| Compound | Symmetry | System | Method | A(¹³C) principal value (smallest in magnitude) [MHz] | Intermediate-magnitude principal value of the ¹³C hyperfine tensor [MHz] | ¹³C hyperfine tensor eigenvalue with the largest absolute value [MHz] | Core contribution to A_iso(¹³C) [MHz] |
|---|---|---|---|---|---|---|---|
| 4H-silicon carbide | - | carbon self-interstitial next to silicon-site boron, 4H polytype, charge 0, spin 1/2, on the hexagonal site of Si, about Cs symmetry, nucleus: C with 1 B at 1.58 Å and 3 Si at 1.86 to 1.95 Å, 2.49 Å from the atom with the most spin, mean of 2 alike | HSE06 | 43.9 | 44.3 | 54.1 | -2.34 |
| C | Fd-3m | O on C's site, charge +1, spin 1/2, about C3v symmetry, nucleus: C with 4 C at 1.53 to 1.55 Å, 2.32 Å from the atom with the most spin, mean of 3 alike | HSE06 | 34.6 | 35.0 | 48.7 | -3.90 |